Calculated properties

formula & symmetry & system & method & remark & result \\
\hline
SnZrS3 & Pnma, no. 62 & sulfur-site fluorine, 4c position, (x, y, z) = (0.17, 0.25, 0.49) & r²SCAN+rVV10 with HSE06 band edges & - & transition level above valence band (+1/0) 1.50 eV; transition level below conduction band (+1/0) 0.02 eV \\
Sn3Gd8O8 (100) & C2/m, no. 12 & terminated by a half-occupied layer of Sn, with O beneath & r²SCAN & - & tensile surface stress averaged over directions 0.1 N/m \\
takedaite (tricalcium borate) & - & boron-site beryllium & HSE06 & further charges may be stable & transition level above valence band (+1/0) 0.69 eV; transition level below conduction band (+1/0) 6.06 eV; transition level above valence band (0/-1) 0.98 eV; transition level below conduction band (0/-1) 5.78 eV \\
TaNdSr2O6 & P21/c, no. 14 & strontium-on-neodymium antisite defect & r²SCAN with HSE06 band edges & - & emission width at 300 K (electron capture at charge 0) 0.71 eV \\
wurtzite boron monoarsenide (11-20) & - & BAs-terminated, with BAs beneath, from the bulk band edges & HSE06 & - & electron affinity 3.13 eV \\
InIrCoZr (110) & F-43m, no. 216 & InIrCoZr-terminated, with InIrCoZr beneath & r²SCAN & - & outer atoms move out from slab middle (Co) -0.16 Å; outer atoms move out from slab middle (Zr) -0.04 Å; outer atoms move out from slab middle (Ir) -0.15 Å; outer atoms move out from slab middle (In) 0.23 Å \\
SnCaP (100) & P4/nmm, no. 129 & terminated by a half-occupied layer of SnCaP, with SnCaP beneath & r²SCAN+rVV10 & - & surface energy 0.87 J/m2 \\
Zn2SrN2 (10-10) & P-3m1, no. 164 & terminated by a half-occupied layer of Sr, with ZnN beneath, from the bulk band edges & HSE06 & The ionisation energy lies outside the usual range, so it may be wrong & ionization potential 1.86 eV \\
CaSeO4 & I41/a & Ca vacancy, in equilibrium with the phases into which the crystal would decompose & r²SCAN with HSE06 band edges & further charges may be stable & formation energy with Fermi level at valence band top (charge +1) 3.50 eV; formation energy with Fermi level at valence band top (charge 0) 4.72 eV; formation energy with Fermi level at valence band top (charge -1) 5.94 eV; formation energy with Fermi level at valence band top (charge -2) 7.94 eV \\
TaBa3As3O (011) & Pnma, no. 62 & BaAs-terminated, with BaAs and TaO beneath, from the bulk band edges & HSE06 & - & electron affinity 2.11 eV \\
AgAsTeO6 & P-31c, no. 163 & native oxygen interstitial, equilibrated with the crystal's decomposition phases & r²SCAN with HSE06 band edges & further charges may be stable & formation energy with Fermi level in mid gap 2.67 eV \\
wurtzite cadmium monosulfide & P63mc, no. 186 & hydrogen in an interstitial position, at the chemical potential limit most favorable to the defect & r²SCAN+rVV10 with HSE06 band edges & - & formation energy with Fermi level in mid gap 1.34 eV \\
TlLi5O4 & P42/nmc, no. 137 & native oxygen interstitial & r²SCAN with HSE06 band edges & - & transition level above valence band (+1/0) 1.22 eV; transition level below conduction band (+1/0) 2.08 eV; transition level above valence band (0/-1) 2.61 eV; transition level below conduction band (0/-1) 0.69 eV; transition level above valence band (-1/-2) 2.91 eV; transition level below conduction band (-1/-2) 0.39 eV \\
K3As & P63/mmc & (10-10) surface, ending in half a plane of K over K2As, from the bulk band edges & HSE06 & - & electron affinity 1.57 eV \\
Zn2Rh4HfSi (112) & P4/mmm, no. 123 & terminated by 2 Rh, with HfZn2Si beneath & r²SCAN & - & surface energy 1.89 J/m2 \\
beta-Ga2O3 & C2/m & Zr on Ga's site next to Zr on Ga's site & HSE06 & - & binding energy (positive if they attract) (Fermi level at the host's own trapped hole's level) -0.26 eV; binding energy (positive if they attract) (Fermi level at mid-gap) -0.26 eV; binding energy (positive if they attract) (Fermi level at the conduction band's bottom) -0.26 eV; binding energy (positive if they attract) (between neutral defects) -0.26 eV \\